Simulation summary

* HfTaAg in P4/nmm, Zr substituting for Ta, 1 in 8: TM (remark: doubtful: it includes the strain energy of another functional's geometry) substitution energy 0.3 eV
* Mg4RhAu2Ag in R-3m, point defect Sn_Mg (next to 3 Ag, 4 Au, 6 Mg and 1 Rh), 1 of 16 replaced: rev-vdW-DF2 (remark: doubtful: it includes the strain energy of another functional's geometry) substitution energy 0.9 eV
* CsMg4Bi3 in P4/mmm, point defect Zn_Mg, 1 of 16 replaced: HSE06 substitution energy 0.7 eV
* Al2SSe2 in I41md, point defect Sb_S, 1 of 6 replaced: MACE-MPA-0 (machine-learned potential) substitution energy 2.2 eV
* GdH2O2Cl in P21/m, point defect Hf_Gd, 1 of 4 replaced: PET-OMat-S (machine-learned potential) substitution energy 1.6 eV
* A15 Nb3Al, point defect Ir_Al, 1 of 8 replaced: PBEsol substitution energy -1.3 eV
* HfNbTe4 in P-3m1, Al substituting for Nb, 1 in 4: r2SCAN (remark: doubtful: it includes the strain energy of another functional's geometry) substitution energy 0.6 eV
* LaIrAl2 in R3m, point defect Ni_Al (site 2 of 2), 1 of 16 replaced: r2SCAN substitution energy 0.6 eV